Computed values

compound	symmetry	functional	result
BaCo2P4O14	P-1	r²SCAN+U	electrons per atom (filled shells, Ba 5p) 6.0; band centre from the valence band top (filled shells, Ba 5p) -10.30 eV; electrons per atom (filled shells, Co 3d) 6.7; band centre from the valence band top (filled shells, Co 3d) -4.70 eV; electrons per atom (filled shells, P 3p) 1.1; band centre from the valence band top (filled shells, P 3p) -5.26 eV
Zr3RhAl3Si2 (zirconium rhodium aluminum silicide)	P-62m	r²SCAN	electrons per atom (filled shells, Zr 4d) 3.2; band centre from the Fermi level (filled shells, Zr 4d) -2.51 eV; electrons per atom (filled shells, Rh 4d) 8.5; band centre from the Fermi level (filled shells, Rh 4d) -3.39 eV; electrons per atom (filled shells, Al 3p) 2.2; band centre from the Fermi level (filled shells, Al 3p) -4.00 eV
Fr3Mn2Cl8	C2/m	r²SCAN+U+rVV10	electrons per atom (filled shells, Mn 3d) 5.1; band centre from the Fermi level (filled shells, Mn 3d) -3.09 eV; electrons per atom (filled shells, Cl 3p) 5.6; band centre from the Fermi level (filled shells, Cl 3p) -2.01 eV
ordered Ba0.5Ca0.5Pt5	Pmmm	r²SCAN	electrons per atom (filled shells, Ba 5p) 6.0; band centre from the Fermi level (filled shells, Ba 5p) -12.53 eV; electrons per atom (filled shells, Pt 5d) 9.0; band centre from the Fermi level (filled shells, Pt 5d) -3.12 eV